DFT results

At the PET-OMat-S (machine-learned potential) level, Y$_3$ZnAlIn (No. 139) shows a transverse wave speed c$_T$ in a polycrystalline solid of 2.389 km/s and a Debye temperature (elastic) of 273.6 K.